Calculated properties

When the monocation [Ag(NH<sub>3</sub>)<sub>4</sub>]⁺ in water solution (tetrahedral, singlet) is calculated with ωB97M-V/SMD//B3LYP-D4 with no outer waters, the Wiberg bond index between Ag and coordinated ammonia is 0.14.